Relaxed structures from a DFT study of these cases:
- bulk wurtzite Al0.67Sc0.33N; ordered alloy with zigzag chains of the rarer cation, stress-free
- bulk rock-salt TiN; stress-free
- a shorted capacitor of wurtzite Al0.67Sc0.33N (0001) between Ti-ended TiN(111) electrodes; 8 cation planes thick, ordered alloy with zigzag chains of the rarer cation, rock-salt TiN strained to fit the film, abrupt single-domain model

They can include metastable forms, forms that only their symmetry keeps from distorting, and reference structures, such as a clean host or a free molecule. Many lattices were held, and may come from another functional. Learned potentials proposed many of the starting structures, and made any amorphous part.

A periodic stack of film and electrode (32 Al, 1 H, 72 N, 16 Sc and 32 Ti atoms), relaxed in r2SCAN+rVV10 with its third lattice vector free:
153
Lattice="5.6364 0 0 0 9.8101 0 0.1511 -4.8894 30.0582" pbc="T T T"
N 2.97 1.846 1.77
N 0.15 3.064 1.762
N 0.149 6.757 1.762
N 2.972 7.975 1.771
N 5.504 0.005 2.122
N 2.679 4.911 2.093
Sc 1.99 0.006 2.227
Sc 4.805 4.911 2.211
Al 4.715 1.699 2.449
Al 1.893 3.219 2.439
Al 1.893 6.601 2.437
Al 4.715 8.122 2.45
N 4.631 1.806 4.311
N 1.809 3.113 4.296
N 1.808 6.709 4.295
N 4.631 8.016 4.311
N 4.889 4.911 4.42
N 2.068 0.006 4.476
Sc 5.609 0.006 4.75
Sc 2.8 4.911 4.743
Al 2.854 1.689 4.894
Al 0.039 3.251 4.895
Al 0.038 6.571 4.895
Al 2.855 8.133 4.894
N 2.93 1.805 6.766
N 0.111 3.144 6.768
N 0.111 6.678 6.769
N 2.93 8.017 6.766
N 2.697 4.911 6.934
N 5.522 0.006 7.015
Sc 2.005 0.006 7.227
Sc 4.771 4.911 7.302
Al 4.701 1.715 7.358
Al 1.886 3.246 7.374
Al 1.886 6.576 7.374
Al 4.701 8.107 7.358
N 4.621 1.8 9.244
N 4.62 8.022 9.244
N 1.801 3.132 9.258
N 1.801 6.69 9.258
N 2.068 0.006 9.399
N 4.854 4.91 9.445
Sc 5.63 0.006 9.529
Sc 2.767 4.911 9.803
Al 2.844 1.692 9.854
Al 5.66 3.235 9.876
Al 5.659 6.586 9.875
Al 2.843 8.13 9.854
H 4.417 0.005 11.366
N 2.89 -1.744 11.747
N 2.891 1.755 11.747
N 5.338 0.005 11.829
N 0.085 3.125 11.753
N 0.085 6.695 11.752
N 2.673 4.91 11.938
Sc 1.863 0.006 12.288
Sc 4.767 4.91 12.331
Al 4.641 -1.771 12.441
Al 4.641 1.781 12.442
Al 1.857 3.229 12.395
Al 1.858 6.591 12.394
N 4.59 -1.783 14.278
N 4.59 1.789 14.278
N 1.772 3.114 14.255
N 1.771 6.704 14.254
N 1.989 0.005 14.374
N 4.849 4.908 14.437
Sc 2.741 4.91 14.82
Al 2.799 -1.672 14.921
Sc 5.542 0.003 14.895
Al 2.801 1.68 14.923
Al 5.643 3.23 14.939
Al 5.643 6.585 14.939
N 2.876 -1.779 16.79
N 2.878 1.786 16.792
N 5.703 3.108 16.804
N 5.703 6.708 16.804
N 5.425 0.004 16.92
N 2.608 4.91 16.871
Sc 4.703 4.909 17.426
Al 4.658 -1.66 17.469
Sc 1.893 0.004 17.463
Al 4.659 1.667 17.473
Al 1.853 3.253 17.451
Al 1.852 6.566 17.455
Ti 0.482 -2.468 20.037
Ti 3.31 -2.435 20.043
Ti 4.753 -0.003 19.997
Ti 3.299 2.437 20.041
Ti 0.493 2.471 20.039
Ti 1.933 4.902 20.002
Ti 1.913 0 20.197
Ti 4.73 4.904 20.189
N 1.896 -1.65 21.271
N 4.723 -1.629 21.253
N 0.487 0.832 21.264
N 3.338 0.819 21.266
N 1.904 3.277 21.253
N 4.715 3.257 21.268
N 0.518 5.723 21.263
N 3.306 5.735 21.262
Ti 1.906 -3.271 22.5
Ti 4.725 -3.26 22.508
Ti 0.486 -0.814 22.505
Ti 3.323 -0.817 22.507
Ti 1.907 1.647 22.51
Ti 4.724 1.635 22.5
Ti 0.504 4.088 22.505
Ti 3.305 4.092 22.505
N 3.312 -2.452 23.804
N 0.495 -2.448 23.797
N 1.905 0.003 23.8
N 4.722 0.004 23.791
N 0.494 2.454 23.805
N 3.313 2.457 23.798
N 1.904 4.909 23.791
N 4.723 4.908 23.799
Ti 1.897 -1.635 25.081
Ti 4.722 -1.624 25.092
Ti 0.486 0.81 25.092
Ti 3.319 0.818 25.093
Ti 1.904 3.282 25.093
Ti 4.715 3.27 25.082
Ti 0.501 5.722 25.093
Ti 3.304 5.716 25.093
N 1.92 -3.273 26.344
N 4.712 -3.266 26.3
N 0.481 -0.826 26.334
N 3.31 -0.784 26.316
N 1.894 1.64 26.3
N 4.738 1.633 26.344
N 0.492 4.122 26.318
N 3.299 4.08 26.336
Ti 0.488 -2.475 27.504
Ti 3.324 -2.385 27.509
Ti 1.889 0.009 27.497
Ti 3.306 2.431 27.506
Ti 0.506 2.521 27.508
Ti 4.707 4.915 27.501
Ti 4.732 0.005 27.576
Ti 1.913 4.911 27.579
N 1.881 -1.768 29.142
N 4.698 3.141 29.144
N 4.703 -3.108 29.168
N 1.886 1.803 29.168
N 4.954 0.019 29.822
N 2.133 4.924 29.832
Al 2.952 -3.221 29.973
Al 5.764 -1.652 29.97
Sc 2.881 0.021 29.981
Al 5.77 1.686 29.968
Al 2.948 3.257 29.975
Sc 5.698 4.925 29.994
